Within PBEsol+DMFT, Heusler MnPd2In (at 5 GPa) is found to have a theoretical band gap of 0.00 eV.
ordered Cd0.5Hg0.25Zn0.25S [Cm] was studied in hybrid DFT (HSE06), where its density equals 5.329 g/cm³, its mean distance to the nearest neighbour equals 2.451 Å, its lattice constant a equals 13.56 Å, its lattice constant b equals 4.075 Å, its lattice constant c equals 7.083 Å and its β of the conventional cell equals 99.86 °.
Within r2SCAN+rVV10, Sr4NiAu [P4/mmm] is found to have a volume of 34.3 Å³ per atom.
Within r2SCAN0, ordered Cd3BeSe2.5Te1.5 [P3m1] is found to have a volume of 27.8 Å³ per atom.